Simulation summary

When MgIr<sub>5</sub>Zn<sub>6</sub> (Immm, orthorhombic) is calculated with r2SCAN, the 450 nm reflectance is 51 %, the 550 nm reflectance is 59 %, the 633 nm reflectance is 62 % and the 650 nm reflectance is 61 %. When Y<sub>2</sub>NiPt<sub>4</sub>Si<sub>3</sub> (P-4m2, tetragonal) is calculated with r2SCAN, the ⟨q<sub>Bader</sub>⟩(Y) is 1.84 e, the ⟨q<sub>Bader</sub>⟩(Ni) is 0.05 e, the ⟨q<sub>Bader</sub>⟩(Pt) is -1.65 e and the ⟨q<sub>Bader</sub>⟩(Si) is 0.95 e. When Fe<sub>2</sub>InO<sub>4</sub> (Cm, monoclinic) is calculated with r2SCAN+U, the maximum spin moment within an atomic sphere is 4.01 Bohr magnetons. When the 193Ir nuclear gamma resonance (NGR) spectrum of LaIr<sub>2</sub>Ge (I4<sub>1</sub>/amd, tetragonal) is calculated with r2SCAN, the mean IS (vs. metallic Ir) is 0.65 mm/s.